First-principles data

HSE06 on r2SCAN+rVV10 geometries predicts that antipolar orthorhombic (Pbca) Hf0.5Zr0.5O2 with Zn on 3.12% of the cation sites and compensating vacancies on 1.56% of the O sites (stress-free, one quasi-random Zr16Hf15ZnO63 cell) (remark: not checked against measurements) has a highest filled level relative to the polar Pca21 phase's (aligned at the anions) of -0.10 eV and a lowest empty level relative to the polar Pca21 phase's (aligned at the anions) of 0.06 eV.
HSE06-D3(BJ)//r2SCAN+rVV10 predicts that the reaction SiCl2(g) + Cl* → SiCl3* (insertion in a surface bond) at a surface Si atom on Si(001)-(2×1):Cl with a single P atom directly beneath the reaction site (2.36 nm² cell) (remark: not checked against measurements; its electronic state is in doubt) has an activation barrier (from the start of the path) of 0.12 eV, a transition-state energy (relative to the separated reactants) of -0.26 eV, a reverse barrier of 1.30 eV and an overall barrier (largest rise from any state to a later one) of 0.17 eV.
transition-state theory on ωB97M-V//r2SCAN+rVV10 predicts that the reaction O-H* + O-BCl2* → (O)2BCl* + HCl (later ligand exchange; following O-H* + BCl3 → O-BCl2* + HCl; the grafted B is bonded to one O of the surface) on hydroxylated (101) surface of α-cristobalite SiO2, 4.9 OH nm⁻², all single silanols (1.63 nm² cell) (remark: r2SCAN+rVV10 missed its lab check on barriers) has a log10 of the rate constant of crossing the barrier in s⁻¹ (100 °C) of -0.2, a log10 of the rate constant of crossing the barrier in s⁻¹ (200 °C) of 2.0, a log10 of the rate constant of crossing the barrier in s⁻¹ (300 °C) of 3.5 and a log10 of the rate constant of crossing the barrier in s⁻¹ (400 °C) of 4.5.
r2SCAN + Boltzmann transport with a constant mean free path gives Pd5In3 (Pbam) (r2SCAN structure, axes c < a < b) (remark: this method missed its lab check; the mean Hall coefficient's sign depends on the scattering that is assumed) an ordinary weak-field Hall coefficient at 295 K (negative if electron-like) (field along a) of -2.32 ×10⁻¹⁰ m³/C, an ordinary weak-field Hall coefficient at 295 K (negative if electron-like) (field along b) of -3.81 ×10⁻¹⁰ m³/C, an ordinary weak-field Hall coefficient at 295 K (negative if electron-like) (field along c) of -0.818 ×10⁻¹⁰ m³/C and an ordinary weak-field Hall coefficient at 295 K (negative if electron-like) (averaged over directions) of -2.32 ×10⁻¹⁰ m³/C.
r2SCAN-D4//ωB97X-D3(BJ) predicts that gaseous RhCp(C2H4) (name: (cyclopentadienyl)(ethylene)rhodium) has an electronic energy of the triplet relative to the singlet of 0.30 eV.
rev-vdW-DF2 gives the band of the C-C stretch of CH bonded to two C (mixed with the antisymmetric deformation of CH3 bonded to C; the lower in wavenumber of 2 such; one mode per cell) at the reacting site after the step O-H* + Hf(MeCp)2Me(OMe) → O-Hf(MeCp)2(OMe)* + CH4 on hydroxylated α-Al2O3(0001), with 15.3 bridging OH per nm² (1.4 nm² cell) (remark: the product may have lower forms) a mean length of the stretching bonds of 1.399 Å.
r2SCAN+rVV10//rev-vdW-DF2 predicts that CHCN* → CH* + CN* on Si-terminated CoSi2(111) (remark: not checked against measurements) has a reaction energy (each species adsorbed separately) of 0.81 eV.
optB88-vdW//rev-vdW-DF2 predicts that SiHCl* → SiCl* + H* on Co/Si-terminated CoSi(100) (remark: the same calculation in rev-vdW-DF2 missed its lab check) has an activation barrier from the adsorbed reactant of 0.28 eV.
transition-state theory on RPBE//r2SCAN+rVV10 predicts that the reaction Cl* + H* → HCl(g) (recombinative desorption) with one atom from each of two neighbouring top atoms that aren't dimerised (SiH-Cl and SiH-H) on Si(001)-(2×1):H surface, apart from the reacting sites (2.36 nm² cell) (remark: r2SCAN+rVV10 missed its lab check on barriers; a lower path may exist) has a log10 of the rate constant of crossing the barrier in s⁻¹ (400 °C) of -1.6, a log10 of the rate constant of crossing the barrier in s⁻¹ (600 °C) of 1.7, a log10 of the rate constant of crossing the barrier in s⁻¹ (800 °C) of 3.8 and a log10 of the rate constant of crossing the barrier in s⁻¹ (1000 °C) of 5.3.
CCSD(T) with measured sublimation enthalpies predicts that the reaction MoO2Cl2(g) + 3 HCOOH(g) → Mo(s) + 3 CO2(g) + 2 HCl(g) + 2 H2O(g) has a reaction enthalpy at 298 K of -1.09 eV.
r2SCAN+rVV10 gives rock salt Ga0.75Sc0.25N with Al on 16.7% of the cation sites (stress-free, one quasi-random Ga28Sc12Al8N48 cell) (remark: this method missed its lab check) an energy relative to the wurtzite phase of 411.7 meV per formula unit.
ωB97M-V/SMD//B3LYP-D4 predicts that the first intermediate on the reaction profile for Ge-O bond breaking in water with H3PO4 as the etchant (GeO2 represented by the Ge(OH)3-OGeH3 cluster) (3 further explicit waters, etchant at 1 mol/L, associative path; at this point: adduct) has a Ge-O Wiberg bond order (bond to the leaving group) of 0.69, an intrinsic atomic orbital charge on the central Ge of 1.73 e and an intrinsic atomic orbital charge on the leaving O of -0.90 e.